rhombohedral Pb3Ge7 (space group R3m) by MS-PBEl (remark: doubtful: it includes the strain energy of another functional's geometry) → formation energy per atom 0.19 eV atom⁻¹
monoclinic PtTaS3Se (space group Pm) by r2SCAN+D3(BJ) → D(E) averaged from about 0.4 eV below to about 0.4 eV above EF 0.372 states/eV per atom, maximum zone-centre vibrational frequency of the computational cell 406.9 cm-1